Computed values

r2SCAN meta-GGA run on MgZn7Se8 (F-43m), interstitial Fe, an ordered alloy finished: distance from the Fe atom to its nearest neighbour, Se (charge +3) = 2.41 Å, distance from the Fe atom to its nearest neighbour, Se (charge +2) = 2.44 Å, distance from the Fe atom to its nearest neighbour, Se (charge +1) = 2.39 Å, distance from the Fe atom to its nearest neighbour, Se (charge 0) = 2.39 Å